- CdSe (P63mc), Mg on Cd's site at the I2 stacking fault on (0001), charge 0, relative to its site in the bulk: r2SCAN (VASP) (remark: not checked against measurements) E_seg (cubic stacking, 0.4 Å from the fault midplane toward the cation face) 0.006 eV, segregation energy E_seg (negative if favorable) in locally cubic stacking, 3.1 Å from the fault center on the anion-face side 0.002 eV, relative energy of the site with local hexagonal stacking 4.0 Å from the fault midplane on the cation-face side 0.005 eV, relative energy of the site with local hexagonal stacking 11.1 Å from the fault midplane on the cation-face side 0.000 eV